DFT results

optB88-vdW//rev-vdW-DF2 gives the reaction H2O2* + Cl* → OOH* + HCl* on Rh(111) precovered with 6.0 Cl per nm² (1.01 nm² cell) (remark: the same calculation in rev-vdW-DF2 missed its lab check on clean surfaces' barriers; an adsorbed state may be short-lived; only an estimate, as no saddle converged; the top lies below the separated reactants or products) an activation energy relative to the separately adsorbed reactants of 0.88 eV and a transition-state energy relative to the separately adsorbed products of -0.06 eV. rev-vdW-DF2 predicts that the reaction Ru(chd)(CO)3* + O* → Ru(CO)3* + cyclo[CH(O)CH2CH2CHCHCH]* on Ru(10-11) (chd: 1,3-cyclohexadiene) (remark: this method missed its lab check; only an estimate, as no saddle converged) has an activation energy relative to the separately adsorbed reactants of 2.13 eV.